## (101) surface of α-cristobalite SiO2 with 4.9 Q³ silanols/nm², band of the symmetric O-H stretch of hydrogen-bonded OH2 bonded to La (one mode per cell) at the reacting site before the step La-O-H* + HfCl4 → La-O-HfCl3* + HCl (earlier: LaCp3 binds at O-H and loses Cp as CpH, then H2O replaces the grafted group's Cp with OH, releasing CpH (twice)), A_cell = 1.6 nm²
DFT (PBEsol) results
remark: such values missed their lab check in r2SCAN+rVV10; other bonds also changed, which the equation doesn't show
harmonic wavenumber: 3419 cm-1